harmonic transition-state theory on rev-vdW-DF2 run on loss of one O atom from adsorbed COOH to the Cu(111) surface, leaving COH* and O* (remark: this method missed its lab check on barriers; probably too high; only an estimate, as no saddle converged) finished: log10 kf(200 °C) in s⁻¹ = -7.3, log10 kf(300 °C) in s⁻¹ = -3.6, log10 kf(400 °C) in s⁻¹ = -0.9, log10 of the site-normalized backward rate constant in s⁻¹ at unit coverages, 300 °C = 8.4
harmonic transition-state theory on rev-vdW-DF2 run on loss of one H atom from adsorbed CH₂CHCHCHO to the Ru(0001) surface, leaving CH₂CHCHCO* and H* (remark: this method missed its lab check on barriers) finished: log10 kf(200 °C) in s⁻¹ = 11.4, log10 kf(300 °C) in s⁻¹ = 11.7, log10 kf(400 °C) in s⁻¹ = 11.9, log10 of the site-normalized backward rate constant in s⁻¹ at unit coverages, 300 °C = 7.9
harmonic transition-state theory on optB88-vdW//rev-vdW-DF2 run on the reaction Hhfac* → hfac* + H* on Al-terminated θ-CuAl2(001), Hhfac: hexafluoroacetylacetone (enol), hfac: hexafluoroacetylacetonate (remark: the same calculation in rev-vdW-DF2 missed its lab check on barriers) finished: log10 kf(200 °C) in s⁻¹ = 5.9, log10 kf(300 °C) in s⁻¹ = 7.3, log10 kf(400 °C) in s⁻¹ = 8.2, log10 of the reactive sticking probability at 300 °C = 0.0
harmonic transition-state theory on r2SCAN+rVV10//rev-vdW-DF2 run on loss of one H atom from adsorbed CH₃CH(CH₃)OH to the Mo(110) surface, leaving CH₃CH(CH₃)O* and H* (remark: the same calculation in rev-vdW-DF2 missed its lab check on barriers) finished: log10 kf(200 °C) in s⁻¹ = 11.6, log10 kf(300 °C) in s⁻¹ = 11.9, log10 kf(400 °C) in s⁻¹ = 12.1, log10 of the site-normalized backward rate constant in s⁻¹ at unit coverages, 300 °C = -3.6, log10 of the reactive sticking probability at 300 °C = 0.0
harmonic transition-state theory on RPBE//rev-vdW-DF2 run on the reaction CHCHCHCHC* + O* → CCHCHCHC* + OH* on Co(0001) (remark: the program warned about an electronic state) finished: log10 of the site-normalized forward rate constant in s⁻¹ at unit coverages, 200 °C = 3.5, log10 of the site-normalized forward rate constant in s⁻¹ at unit coverages, 300 °C = 5.2, log10 of the site-normalized forward rate constant in s⁻¹ at unit coverages, 400 °C = 6.5, log10 of the site-normalized backward rate constant in s⁻¹ at unit coverages, 300 °C = 1.5
harmonic transition-state theory on r2SCAN+rVV10//rev-vdW-DF2 run on the reaction Ta(CH3)2NCl2* → Ta(CH3)NCl2* + CH3* on N-terminated ε-TaN(10-11) (remark: the same calculation in rev-vdW-DF2 missed its lab check on barriers) finished: log10 kf(200 °C) in s⁻¹ = 9.2, log10 kf(300 °C) in s⁻¹ = 9.9, log10 kf(400 °C) in s⁻¹ = 10.4, log10 of the site-normalized backward rate constant in s⁻¹ at unit coverages, 300 °C = -0.6
harmonic transition-state theory on RPBE//rev-vdW-DF2 run on the reaction SiI2N(C(CH3)(NCH3))(CH3)* → SiIN(C(CH3)(NCH3))(CH3)* + I* on Si-terminated MnP-type RhSi(011) (axes b < a < c) (remark: the saddle has no imaginary mode on a rigid slab) finished: log10 kf(200 °C) in s⁻¹ = 12.5, log10 kf(300 °C) in s⁻¹ = 12.5, log10 kf(400 °C) in s⁻¹ = 12.5, log10 of the site-normalized backward rate constant in s⁻¹ at unit coverages, 300 °C = 5.9
harmonic transition-state theory on optB88-vdW//rev-vdW-DF2 run on dissociation of adsorbed Al(C₂H₅)₃I into adsorbed Al(C₂H₅)₃ and an adsorbed I atom on Al-terminated γ-TiAl(110) (remark: the same calculation in rev-vdW-DF2 missed its lab check on barriers; only an estimate, as no saddle converged; further bonds break past the saddle) finished: log10 kf(200 °C) in s⁻¹ = 9.2, log10 kf(300 °C) in s⁻¹ = 9.9, log10 kf(400 °C) in s⁻¹ = 10.3, log10 of the site-normalized backward rate constant in s⁻¹ at unit coverages, 300 °C = 10.4
harmonic transition-state theory on optB88-vdW//rev-vdW-DF2 run on loss of one I atom from adsorbed WO₂I₂ to the W(110) surface, leaving WO₂I* and I* (remark: the same calculation in rev-vdW-DF2 missed its lab check on barriers) finished: log10 kf(200 °C) in s⁻¹ = 10.4, log10 kf(300 °C) in s⁻¹ = 10.8, log10 kf(400 °C) in s⁻¹ = 11.0, log10 of the site-normalized backward rate constant in s⁻¹ at unit coverages, 300 °C = 10.5, log10 of the reactive sticking probability at 300 °C = 0.0
harmonic transition-state theory on RPBE//rev-vdW-DF2 run on C₂H₅(ads) → C₂H₄(ads) + H(ads) on Al-terminated Al₃Ti(110) finished: log10 kf(200 °C) in s⁻¹ = -1.6, log10 kf(300 °C) in s⁻¹ = 0.9, log10 kf(400 °C) in s⁻¹ = 2.7, log10 of the site-normalized backward rate constant in s⁻¹ at unit coverages, 300 °C = 9.2
harmonic transition-state theory on RPBE//rev-vdW-DF2 run on the reaction SiCl3N(CH3)2* → N(CH3)2* + SiCl3* on Ru/Si-terminated CsCl-type RuSi(110) (remark: only an estimate, as no saddle converged; the reactant is unbound in this method, so this means little) finished: log10 kf(200 °C) in s⁻¹ = -6.1, log10 kf(300 °C) in s⁻¹ = -3.0, log10 kf(400 °C) in s⁻¹ = -0.9
harmonic transition-state theory on rev-vdW-DF2 run on surface reaction CH₂CHCH* + O* ⟶ CH₂CHC* + OH* on the Rh(111) slab (remark: this method missed its lab check on barriers) finished: log10 of the site-normalized forward rate constant in s⁻¹ at unit coverages, 200 °C = 1.2, log10 of the site-normalized forward rate constant in s⁻¹ at unit coverages, 300 °C = 3.3, log10 of the site-normalized forward rate constant in s⁻¹ at unit coverages, 400 °C = 4.8, log10 of the site-normalized backward rate constant in s⁻¹ at unit coverages, 300 °C = 3.6